DFT results

TiN (100), bare, reaction [C7H8N]* + Ru(EtCp)2 → EtCp* + [C7H8N]Ru(EtCp) (Ru(EtCp)2 = bis(ethylcyclopentadienyl)ruthenium) at a full inhibitor layer of p-toluidine (bound by toluidine → C7H8N* + ½ H2; 5.6 per nm²), less one molecule per cell,, 1.78 nm² surface unit cell, gas-phase pressure of 10 Pa | transition-state theory on optB88-vdW//r²SCAN+rVV10 (remark: not checked against measurements; a surface atom is drawn up, over an unknown barrier; an inhibitor lifts off the surface, over an unknown barrier; from a constrained structure, not a true saddle; its electronic state is in doubt; the final products' energy is unknown; with estimated vibrations) | log10 of the net rate per site in s⁻¹, ignoring competing reactions (150 °C) -73.2 | log10 of the net rate per site in s⁻¹, ignoring competing reactions (250 °C) -59.4 | log10 of the net rate per site in s⁻¹, ignoring competing reactions (350 °C) -50.0
HfO2(-111) (monoclinic, hydroxylated, terminal OH 2.3/nm², bridging OH 2.3/nm²), bis(ethylcyclopentadienyl)ruthenium adsorbed on a full inhibitor layer of (dimethylamino)trimethylsilane (bound by SiMe3(NMe2) + H* → SiC3H9* + C2H7N; 3.1 per nm²), less one molecule per cell,, 1.31 nm² supercell | ωB97M-V//r²SCAN+rVV10 (remark: not checked against measurements; the reference layer relaxed to a lower form) | molecular adsorption energy (negative if bound) -0.91 eV
α-cristobalite SiO2(101) with 4.9 Q³ silanols per nm², reaction O-H* + HfCp(NMe2)3 → O-Hf(C5H5)(NMe2)2* + HNMe2 (HfCp(NMe2)3 = (cyclopentadienyl)tris(dimethylamido)hafnium), 1.63 nm² surface unit cell, gas-phase pressure of 10 Pa | transition-state theory on r²SCAN+rVV10 (remark: this method missed its lab check on sticking probabilities; a lower path may exist) | log10 of the net rate per site in s⁻¹, ignoring competing reactions (150 °C) 4.1 | log10 of the net rate per site in s⁻¹, ignoring competing reactions (250 °C) 4.1 | log10 of the net rate per site in s⁻¹, ignoring competing reactions (350 °C) 4.0 | log10 of the net rate per site in s⁻¹, ignoring competing reactions (450 °C) 3.7
Ru (0001), bare, RuO4 adsorbed on a full inhibitor layer of 1-octanethiol (bound by OctSH → C8H17S* + ½ H2; 5.7 per nm²), 1.57 nm² supercell | r²SCAN+rVV10 (remark: it binds more strongly between the inhibitors; the adsorbed precursor is ionized, so this holds only at about one per cell) | shortest distance from the molecule's Ru to an inhibitor's H 3.01 Å | height of the precursor's Ru above the undisturbed layer's top heavy atom 1.9 Å | net Bader charge of the adsorbed molecule -0.42 e